Simulation summary

With optB88-vdW, we obtain for phosphorus at the germanium position (site 2 of 5) in ordered Ge0.9Si0.1 in I-4m2, no. 119 (substitution level 1/27) (remark: doubtful: it includes the strain energy of another functional's geometry) a substitution energy of 0.6 eV.
With PBE, we obtain for a neutral germanium antisite on the silicon site in ordered Ge0.875Si0.125 in R3m, no. 160 (Si-rich environment, 32 atoms per supercell) (remark: doubtful) a formation energy of -0.1 eV.
Calculations on the (10-10) surface of ZrN in P63/mmc (8.3 Å film) with PBE yield a mean distance to the nearest neighbour of 2.243 Å, a distance between the film's outermost nuclei of 6.915 Å and a shortest distance between two atoms of 2.206 Å.
Calculations on the (10-10) face of ordered CsCl0.5Br0.5 in R-3m, no. 166 (8.9 Å thick) with HSE06@PBE yield a calculated smallest direct gap of 4.332 eV.